Computed values

Sc₂ZnSnO₆ (space group P-6m2, hexagonal); RPBE; hole mass (harmonic mean over directions): 4.481 m_e
Ge2As2Te5 (space group P-3m1), at 0.5 GPa; r2SCAN; computed smallest direct gap: 0.242 eV
TiSiGeNbO₈ (space group I-4m2, tetragonal); MACE-MPA-0 (machine-learned potential); volume: 10.9 Å³ per atom
ScGaAl₂N₄ (space group P3m1, trigonal); PBE; computed band gap: 2.96 eV
rock-salt LaAs (space group Fm-3m), +0.5% uniaxial strain along [110]; MACE-MPA-0 (machine-learned potential) (remark: without LO-TO splitting); top optical phonon: 121 cm⁻¹
Li₂NiZrS₄ (space group P2/m, monoclinic); PBEsol; volume: 16.5 Å³ per atom
AlZr (space group P-6m2); r2SCAN (remark: doubtful); mean Fermi velocity: 3.563 10⁵ m/s
SnGeBi₄Te₈, atomically thin sheet, in-plane strain: +1.2%, biaxial; HSE06@PBE; computed smallest direct gap: 1.231 eV
TiSnO4 (space group Pnc2), -1.6% uniaxial strain along [010]; PBE; mean electron mass: 1.10 electron masses
FeNbO₄ (iron(III) niobate) (space group I-4m2, tetragonal); PBE (remark: not the ground state); net moment: 0.81 μB per atom
orthorhombic potassium niobate; PBE; mean electronic relative permittivity: 5.137 [measured: electronic permittivity 4.69]
L12 Cu₃Ag (space group Pm-3m, cubic), (001) plane strained biaxially by +2%; EAM (force field); energy relative to the unstrained cell: 3.565 meV/atom; mean in-plane stress, positive in tension: 1.979 GPa